| Compound | Functional | Result |
|---|---|---|
| orthorhombic LaScO3(001) covered by CsCl-type LiTl(110) | r2SCAN+rVV10 | shortest distance across 1.79 Å; interface dipole 0.82 eV |
| cubic CaTe(100) covered by hexagonal La(0001) | r2SCAN+rVV10 | shortest distance across 3.45 Å; interface dipole 0.65 eV |
| cubic In2O3(100) covered by orthorhombic Ba2ZnBi2(010) | r2SCAN+rVV10 | shortest distance across 2.19 Å |
| Cmcm NiB(010) on I213 Hg3S2Cl2(100) | r2SCAN+rVV10 | shortest distance across 2.28 Å; interface dipole -0.26 eV |
| rhombohedral AgScO2(01-12) covered by tetragonal MoSi2(001) | r2SCAN+rVV10 | shortest distance across 1.70 Å; interface dipole 1.26 eV |
| zircon-type NbBO4(110) covered by kagome CoSn(0001) | r2SCAN+rVV10 | shortest distance across 1.90 Å |
| Pm-3m PrCd(111) on P42/mnm TiO2(101) | r2SCAN+rVV10 | shortest distance across 2.30 Å; interface dipole -2.10 eV |
| columbite CaNb2O6(100) covered by orthorhombic Cr3C2(001) | r2SCAN+rVV10 | shortest distance across 1.78 Å; interface dipole 4.46 eV |